DFT results

rev-vdW-DF2 run on Ta((CH3)3CN)(HN(CH3)2)(N(CH3)2)2(NH) adsorbed on N-terminated ε-TaN(10-11) finished: shortest bond from adsorbate Ta to surface N = 2.26 Å, shortest bond from adsorbate Ta to surface Ta = 2.98 Å, shortest bond from adsorbate N to surface Ta = 2.18 Å, shortest bond from adsorbate H to surface Ta = 2.25 Å, C-C bond length within the adsorbate = 1.54 Å, longest Ta-N bond length within the adsorbate = 2.42 Å